Calculations on Rh(hfac)(CO) adsorbed on Rh(211) (hfac: hexafluoroacetylacetonate) with r²SCAN+rVV10//rev-vdW-DF2 (remark: the same calculation in rev-vdW-DF2 missed its lab check; the slab's lower magnetic state isn't used) yield a formation energy relative to Rh(s), CH4(g), H2O(g), HF(g) and H2(g) of 9.58 eV.
Calculations on the AlCl2I* → AlCl2* + I* step on the Al-terminated γ-TiAl(110) slab with harmonic transition-state theory on rev-vdW-DF2 (remark: this method missed its lab check on barriers; the saddle is mainly another motion than the bond's breaking) yield a log10(k_1/s⁻¹), forward step, T = 200 °C of 11.5, a log10(k_1/s⁻¹), forward step, T = 300 °C of 11.7, a log10(k_1/s⁻¹), forward step, T = 400 °C of 11.8, a log10 of the reverse rate constant in s⁻¹ at 300 °C, per site at unit coverages of 11.3 and a log₁₀ of the surface reaction probability per collision from the gas phase at 300 °C of 0.0.
With DD-RSH-CAM, we obtain for Ta_In in indium gallium zinc oxide (space group R3m, #160) a r_min(Ta–O), charge state q = +2 of 1.98 angstrom and a Ta dopant offset from the lattice site at q = +2 of 0.05 angstrom.
With r²SCAN+rVV10, we obtain for carbon (space group P63/mmc, #194) (graphite-like structure, [0001] tensile loading, zero lateral and shear stresses) a volume change at 15% tensile strain of 15.1 %, a volume change at 17.5% tensile strain of 17.6 %, a volume change at 20% tensile strain of 20.1 % and a volume change at 22.5% tensile strain of 22.6 %.
Calculations on the gas-phase ligand exchange BBr3 + BH3 → BHBr2 + BH2Br with ωB97M-V//ωB97X-D3(BJ) (remark: not checked against measurements) yield an enthalpy change at 298 K from the separated reactants to the singlet activated complex of step 1 of 2 of -11.2 kJ/mol.
Calculations on a C atom (bonded to H and 2 C; one of 2 alike) of intact adsorbed Pt(MeCp)Me3 on bare Si(100) slab with p(2×2) dimer buckling (adsorption density 0.85 nm⁻²) with r²SCAN+rVV10 (remark: partly dissociated, with a bond stretched by over 18%; at best metastable, as a reacted form is lower) yield a C–H bond length of 1.08 angstrom, a minimum bond distance r_min(C–C) of 1.37 angstrom, an upper end of the C–C bond-length range of 1.47 angstrom and a height along the surface normal, measured from the adsorbate-free slab's topmost heavy atom of 2.1 angstrom.
With CCSD(T)//ωB97X-D3(BJ), we obtain for gaseous PtMe3 (name: trimethylplatinum) (remark: not checked against measurements) a VIE of 7.38 eV, an adiabatic IP of 6.49 eV, an electron affinity (vertical) of 1.15 eV and an EA (adiabatic) of 2.11 eV.
Calculations on atomic Cl adsorbed on Pt(111), with a quarter layer of O in fcc hollows (2×2) (0.94/nm² coverage) with RPBE yield a d_min(Cl_ads-Pt_surf) of 2.33 angstrom.
With LDA on r²SCAN geometries, we obtain for slip by 1/3[1-100] on (0001) in SiC (space group P63mc) (6H polytype, in the glide set, under 3% compressive strain along the plane's normal, counting the work against that constant stress) (remark: not checked against measurements) an unstable stacking fault energy γ_usf with relaxation only normal to the slip plane of 3312 mJ/m² and a generalised stacking fault energy at complete slip, with relaxation restricted to the normal direction of 3.4 mJ/m².
With r²SCAN+rVV10//rev-vdW-DF2, we obtain for the reaction MoO2I2* → MoO2I* + I* on Si-terminated hexagonal MoSi2(10-11) (remark: this method puts whole depositions too far uphill; the surface itself rearranges) a ΔE_r (each adsorbed species calculated separately) of -0.60 eV.
Calculations on a slab model of the monoclinic HfO2 (010) surface (P21/c, free-standing, 7 cation layers) (uncovered surfaces) with r²SCAN+rVV10 (remark: the same calculation in HSE06 missed its lab check; the k-mesh can miss a band edge) yield a depth of the bulk valence band maximum below the average of the two surface vacuum levels of 8.27 eV.
Calculations on the In + Hg system (two neutral atoms in free space) (unrestricted formalism, lowest electronic state obtained) with scalar-relativistic r²SCAN yield a spin-squared expectation value ⟨S²⟩ at 0.9 Å of 0.75, a spin-squared expectation value ⟨S²⟩ at 1 Å of 0.76, a spin-squared expectation value ⟨S²⟩ at 1.1 Å of 0.76, a spin-squared expectation value ⟨S²⟩ at 1.2 Å of 3.76, a spin-squared expectation value ⟨S²⟩ at 1.3 Å of 3.76 and a spin-squared expectation value ⟨S²⟩ at 1.4 Å of 3.76.
With r²SCAN ΔSCF on r²SCAN+rVV10 geometries, we obtain for a Cl atom (bonded to Si; one of 3 alike) of intact adsorbed SiCl4 on bare α-Al2O3 (0001) substrate (adsorption density 0.73 nm⁻²) (remark: its lab check passed, but had no case like this; at best metastable, as a reacted form is lower) a BE(Cl 2p3/2) relative to E_vac of the surface prior to adsorption (single-line experimental calibration) of 206.32 eV.
Calculations on gas-phase ligand exchange between Co(CH2CHCH2)(CO)3 and Si2H6 to form CoH(CO)3 and CH2CHCH2SiH2SiH3 with PBE0-D3(BJ)//ωB97X-D3(BJ) (remark: not checked against measurements; DFT didn't confirm the whole path; a structure keeps a stray imaginary mode; part of the path wasn't followed, so the barrier may be higher) yield a relative enthalpy ΔH of the singlet TS at 298 K (separated reactants as zero) of 118.3 kJ/mol.
With ωB97M-V//ωB97X-D3(BJ), we obtain for gaseous As(vinyl) (name: vinylarsenic) a multiplicity of the electronic ground state of 3.
With r²SCAN+rVV10, we obtain for a free-standing (111) film of 5 cation layers cut from monoclinic (P21/c) Hf0.5Zr0.5O2 (Hf and Zr in alternate planes, with 1 × (O replaced by 2 F) on each face per 49 Å² cell) (remark: not checked against measurements) an average bond length of 3-fold coordinated O at the surface with the higher vacuum level of 2.16 angstrom, an average Bader charge of 3-fold cation-coordinated oxygen at the higher-vacuum-level surface of -1.33 e, an average bond length of 4-fold coordinated O at the surface with the higher vacuum level of 2.20 angstrom and an average Bader charge of 4-fold cation-coordinated oxygen at the higher-vacuum-level surface of -1.35 e.